Calculated properties

chalcopyrite zinc tin nitride (#122) (5 GPa) was studied in PBEsol (remark: doubtful: the gap is so narrow that the bands may be crossed or inverted), where its computed smallest direct gap equals 0.087 eV.